Simulation summary

Compound	Symmetry	Case	Functional	Ionization energy [eV]
ZrSSe	P2/m	sheet, 4 layers	r2SCAN+D3(BJ)	6.2
V2SnO6	P-31m	(11-20) surface, 4.9 Å film	DFT-PBEsol	6.7